DFT results

With DFT-PBEsol, we obtain for ordered Si0.25Ge0.75C (space group P-43m, no. 215) (+1.5% biaxial strain in the (111) plane) a theoretical E_gap of 1.5 eV.
Calculations on Hf2SrBaO6 (space group P4/mmm, no. 123) (+2% uniaxial strain along [110]) with GLLB-SC yield an effective mass of electrons of 0.56 m_0.
Calculations on Li2VCrO4 (space group C2/m) (+3% uniaxial strain along [001], other dimensions held) with DFT-PBE yield a highest spin magnetic moment among all atomic sites of 2.650 μ_B, a strain energy of 5.277 meV/atom and a uniaxial stress (tension positive) of 6.801 GPa.
With DFT-PBEsol, we obtain for Al2CoFe (space group Fm-3m, no. 225) a ⟨vF⟩ of 3.053 10⁵ m/s.
Calculations on NbSiC2 (space group R3m) with PET-OMat-S (machine-learned potential) yield an arithmetic mean of the Voigt and Reuss shear moduli of 79.10 GPa, an isotropic Young's modulus in the Voigt–Reuss–Hill (VRH) scheme of 207.6 GPa, an elastic stiffness c11 of 323.7 GPa, an elastic stiffness c12 of 107.4 GPa, an elastic stiffness c13 of 105.2 GPa and an elastic stiffness c33 of 381.1 GPa.
With DFT (LDA), we obtain for PbRuSr2O6 (space group I4/m, no. 87) an average volume per atom of 13 Å³/atom.
With r2SCAN+rVV10, we obtain for Cd3MnTe4 (space group Pmm2) (+1.5% biaxial strain in the (001) plane) a harmonic average of the effective mass of holes over crystal directions of 0.299 m_0 and a highest spin magnetic moment among all atomic sites of 4.405 μ_B.
Calculations on a sheet of PbSn3O4 (+1.2% uniaxial strain along a shortest lattice vector) with HSE06@PBE (remark: doubtful) yield an electron affinity χ of 2.0 eV.